Mg3TeSe2 [Cmc21]
functional: r²SCAN+rVV10
volume per atom: 28 A^3/atom